rev-vdW-DF2 predicts that TaTiCN (R3m) has a DOS near E<sub>F</sub> (about ±0.2 eV) of 0.342 states/eV per atom, an average band velocity magnitude at E<sub>F</sub> of 6.468 10⁵ m/s, a ħω_p (directional average) of 6.612 eV, an intraband plasma frequency ω<sub>p</sub> (E ∥ ab) of 7.259 eV, a c-axis Drude plasma frequency of 5.077 eV and an orientationally averaged ρλ figure of merit of 8.413 10⁻¹⁶ Ω m².
SCAN+rVV10 gives PbSTe (P6<sub>3</sub>mc) a formation enthalpy of -0.02 eV per atom.